DFT results

| crystal | symmetry | method | result | experimental value |
|---|---|---|---|---|
| cubic LiHfRh₂ | Fm3̄m, no. 225 | r2SCAN | width of the hyperbolic range of photon energy 0.00 eV; chroma C* 18; lightness L* 75; redness a* 18; yellowness b* 0.00; least plasma energy over polarisations 5.65 eV | - |
| CsCuC4O4 | Cm | r2SCAN | formation energy -0.76 eV per atom | - |
| monoclinic germanium arsenide | - | r2SCAN+rVV10 | density 5.19 g/cm³; energy above competing phases -12 meV/atom; cohesive energy 3.62 eV/atom | density 5.37 g/cm³ (SiAs type, directly measured density) |
| LiSi2P5 | C2/m | r2SCAN+rVV10 | calculated band gap 1.12 eV | - |
| rhombohedral Rb₂Mg(CO₃)₂ | R3̄m, no. 166 | r2SCAN | magnetic moment 0.00 μB per atom | - |
| rhombohedral BaPbS₂ | R3̄m, no. 166 | r2SCAN+rVV10 | volume 29.4 Å³ per atom | - |
| orthorhombic zirconium monogermanide (ZrGe) | Cmcm, no. 63 | PBEsol | mean linear thermal expansion at 300 K in the full quasi-harmonic approximation by PBEsol 9.8 10⁻⁶/K; share of the positive part of the expansion at 300 K that modes with a negative Grüneisen parameter cancel, by PBEsol 0.0 % | - |
| monoclinic Zn₂BeTe₃ | Cc, no. 9 | r2SCAN | hole mass in the heaviest direction 0.613 mₑ; holes' distance to the next band at their edge 0.01 eV; complexity factor of the electrons 2.6 | - |